DFT results

HSE06+SOC predicts that orthorhombic AlCuSeTe [No. 24] has a relaxation-time-normalized electrical conductivity of the undoped crystal parallel to the a axis at 900 K of 0.00011 ×10¹⁸ per Ω m s, an intrinsic b-axis conductivity normalised by the relaxation time τ at 900 K of 0.00011 ×10¹⁸ per Ω m s and an intrinsic electrical conductivity in the c direction divided by the relaxation time at 900 K of 0.00011 ×10¹⁸ per Ω m s.
r2SCAN+rVV10 and r2SCAN predicts that monoclinic Ag2HgSSe3Si [No. 8] has a maximum effective transverse piezoelectric stress constant of a clamped thin film of 1.06 C/m2 and a highest piezoelectric harvester figure of merit of 9.1 GPa.
r2SCAN gives monoclinic Eu5O12Ru2 [No. 12] a √⟨u²⟩ per Cartesian component for Eu at 0 K of 0.031 Å, a √⟨u²⟩ per Cartesian component for Ru at 0 K of 0.031 Å and a √⟨u²⟩ per Cartesian component for O at 0 K of 0.056 Å.
r2SCAN+rVV10 predicts that triclinic RbSSe2Sn [No. 2] has a √⟨u²⟩ per Cartesian component for Rb at 298 K of 0.192 Å, a √⟨u²⟩ per Cartesian component for Sn at 298 K of 0.136 Å, a √⟨u²⟩ per Cartesian component for Se at 298 K of 0.161 Å and a √⟨u²⟩ per Cartesian component for S at 298 K of 0.149 Å.
r2SCAN gives orthorhombic thallium(I) perchlorate [No. 62] a maximum phonon frequency of 1174 cm-1, a maximum ωLO(Γ) of 1174 cm-1, an average phonon frequency of 420 cm-1, a Debye temperature from the mean lattice vibrational frequency of 806 K, a widest phononic band gap of 319 cm-1 and a ZPE of 78.1 meV per atom.
r2SCAN+U predicts that dittmarite-type KNiPO4·H2O has an enthalpy of formation of -1.91 eV per atom.
r2SCAN gives monoclinic La2LiO6Sb [No. 14] a cV(298 K) of 0.396 J/(g K).
r2SCAN predicts that rhombohedral O12Sc6W [No. 148] has a Fröhlich α for holes of 3.2 and an electron Fröhlich coupling constant of 6.3.
r2SCAN gives cubic F2Hg3S2 [No. 199] (remark: without LO-TO splitting) an ω_max(Γ) of 322 cm-1.
r2SCAN predicts that SrZn5 [P6/mmm] has a main Raman peak position of 119 cm-1.
r2SCAN+rVV10 gives monoclinic platinum(IV) sulfate [No. 12] a maximum phonon frequency of 1386 cm-1, a maximum ωLO(Γ) of 1384 cm-1, an average phonon frequency of 520 cm-1, a Debye temperature from the mean lattice vibrational frequency of 998 K, a widest phononic band gap of 224 cm-1 and a ZPE of 96.8 meV per atom.
r2SCAN predicts that ZnPd2PtO6 [Cmmm] (remark: may be too low, without LO-TO splitting) has a maximum phonon frequency of 770 cm-1.
r2SCAN and HSE06 predicts that Eu2GeS4 [P21] has an ωLO,max of 419 cm-1.
r2SCAN+SOC gives orthorhombic BaIn4Ir [No. 51] (remark: The undoped crystal's own electrons and holes change the coefficient by 10 μV/K or more up to 10²⁰ per cm³ at 300 K, up to 10²¹ at 600 K and up to 10²¹ at 900 K, and the second set's often at heavier doping and lower temperature too. Those values hang on the overlap, and on giving electrons and holes the same relaxation time. HSE06 gives these bands no gap) a thermoelectric power of the undoped crystal at 300 K with density-of-states scattering of -8 μV/K, a thermoelectric power of the undoped crystal at 600 K with density-of-states scattering of -15 μV/K and a thermoelectric power of the undoped crystal at 900 K with density-of-states scattering of -19 μV/K.
r2SCAN predicts that trigonal IrSn4 [No. 152] has a vibrational free energy at 50 K of 21 meV per atom, a vibrational free energy at 100 K of 15 meV per atom, a vibrational free energy at 200 K of -11 meV per atom, a vibrational free energy at 298 K of -48 meV per atom, a vibrational free energy at 600 K of -207 meV per atom and a vibrational free energy at 1000 K of -478 meV per atom.
HSE06 gives rhombohedral CsS2Tb [No. 166] a high-frequency dielectric constant of 4.52, a n of 2.13, a linear birefringence of 0.118, a sub-bandgap reflectance of 0.130 and an electronic polarizability αe of 14.9 Å³ per formula unit.
r2SCAN+rVV10 gives triclinic scandium thiophosphate [No. 2] (for T = 300 K) an a-axis κph within one 100 nm crystallite of 3.8 W/m·K, a single-grain lattice thermal conductivity κl (b axis, 100 nm grain) of 2.6 W/m·K and a grain-interior phonon thermal conductivity parallel to c at 100 nm grain size of 0.74 W/m·K.
r2SCAN and r2SCAN+rVV10 gives tetragonal AlGaMgSe4 [No. 82] (remark: signs depend on the cell's orientation) an electro-optic tensor element r63 of -2.20 pm/V, an electro-optic tensor element r41 of -2.15 pm/V, an electro-optic tensor element r13 of 0.70 pm/V and an electro-optic tensor element r51 of 0.53 pm/V.
r2SCAN+SOC predicts that CB electrons in monoclinic Ag2GeS2Se2Sr [No. 5] (remark: The undoped crystal's own electrons and holes change the coefficient by 10 μV/K or more up to 10¹⁸ per cm³ at 900 K, and the second set's often at heavier doping and lower temperature too. Those values hang on the gap, and on giving electrons and holes the same relaxation time. r2SCAN usually makes a gap too narrow. HSE06 gives these bands a gap of 1.09 eV) has a thermopower S with 1e+18 carriers/cm³ at 600 K of -480 μV/K, a thermopower S with 1e+19 carriers/cm³ at 600 K of -294 μV/K, a thermopower S with 1e+20 carriers/cm³ at 600 K of -138 μV/K and a thermopower S with 1e+21 carriers/cm³ at 600 K of -66 μV/K.
r2SCAN gives Rb2CaP2O6 [R-3m] (at 600 K) a lattice thermal conductivity κL in the a direction of 1.3 W/m·K, a lattice thermal conductivity along the b axis of 1.3 W/m·K and a lattice thermal conductivity κl in the c direction of 1.1 W/m·K.
r2SCAN+rVV10 predicts that monoclinic CrSe3Sn [No. 11] has an average phonon frequency of the Cr atoms of 212 cm-1, an average phonon frequency of the Sn atoms of 113 cm-1 and an average phonon frequency of the Se atoms of 139 cm-1.
r2SCAN+U predicts that CuCoPdO4 [Imma] (at 300 K) has an a-axis κph within one 100 nm crystallite of 9.6 W/m·K, a single-grain lattice thermal conductivity κl (b axis, 100 nm grain) of 10 W/m·K and a grain-interior phonon thermal conductivity parallel to c at 100 nm grain size of 8.9 W/m·K.
r2SCAN gives LaRh3 [R-3m] a maximum phonon frequency of 263 cm-1, an average phonon frequency of 128 cm-1, a Debye temperature from the mean lattice vibrational frequency of 246 K, a widest phononic band gap of 0 cm-1, a ZPE of 23.8 meV per atom and a cV(298 K) of 0.215 J/(g K).
HSE06+SOC gives hole transport in orthorhombic Ga2N4Sr3 [No. 52] a thermopower S with 1e+18 carriers/cm³ at 900 K of 837 μV/K, a thermopower S with 1e+19 carriers/cm³ at 900 K of 639 μV/K, a thermopower S with 1e+20 carriers/cm³ at 900 K of 440 μV/K and a thermopower S with 1e+21 carriers/cm³ at 900 K of 242 μV/K.
r2SCAN predicts that tetragonal AlFO3Sr2 [No. 129] has a percent expansion of the a axis for 1% volume expansion of 0.29 and an axial strain εc (%) at a volume strain of 1% of 0.43.
r2SCAN+SOC gives electrons in Na2ZnAlF7 [Imma] a thermopower S with 1e+18 carriers/cm³ at 300 K of -418 μV/K, a thermopower S with 1e+19 carriers/cm³ at 300 K of -226 μV/K and a thermopower S with 1e+20 carriers/cm³ at 300 K of -75 μV/K.
r2SCAN gives melilite-type barium magnesium disilicate (for T = 600 K) an a-axis κph within one 100 nm crystallite of 2.0 W/m·K, a single-grain lattice thermal conductivity κl (b axis, 100 nm grain) of 2.0 W/m·K and a grain-interior phonon thermal conductivity parallel to c at 100 nm grain size of 1.2 W/m·K.
r2SCAN gives iron pyrite (FeS2) (for T = 600 K) a frequency at which the normalised accumulated lattice thermal conductivity for 100 nm crystallites reaches 50% of 188 cm-1 and a frequency at which the normalised accumulated lattice thermal conductivity for 100 nm crystallites reaches 90% of 318 cm-1.
r2SCAN gives Zr5Ti7O24 [P2] an enthalpy of formation of -3.47 eV per atom.
r2SCAN+SOC gives hexagonal tungsten carbide [No. 187] (remark: The undoped crystal's own electrons and holes change the coefficient by 10 μV/K or more up to 10²¹ per cm³ at 300 K, up to 10²¹ at 600 K and up to 10²¹ at 900 K, and the second set's often at heavier doping and lower temperature too. Those values hang on the overlap, and on giving electrons and holes the same relaxation time. r2SCAN can close a real gap. HSE06 gives these bands no gap) a thermoelectric power of the undoped crystal at 300 K with density-of-states scattering of 1 μV/K, a thermoelectric power of the undoped crystal at 600 K with density-of-states scattering of -2 μV/K and a thermoelectric power of the undoped crystal at 900 K with density-of-states scattering of -4 μV/K.
r2SCAN predicts that trigonal Mg2SSe [No. 156] has a no of 1.995 and a refractive index nc (E ∥ c) of 2.016.
r2SCAN+U gives rhombohedral Ni2O6SrTe [No. 146] (for T = 600 K) a third-order anharmonic force in classically sampled thermal configurations as a percent of the harmonic force of 20, a % of heat-carrying phonon scattering from 4ph processes of 9 and a percentage of κ_lat carried by phonon coherences of 18.